- CuCrF6 in R-3: r2SCAN+U magnetization M 0.12 Bohr magnetons per atom
- trigonal ZnCrTeO6 in P-31c: r2SCAN magnetization M 0.22 Bohr magnetons per atom
- hexagonal BaMn(CO3)F2 in P6_3/m: r2SCAN+U magnetization M 0.00 Bohr magnetons per atom
- rhombohedral La2CuCoO6 in R-3: r2SCAN+U magnetization M 0.20 Bohr magnetons per atom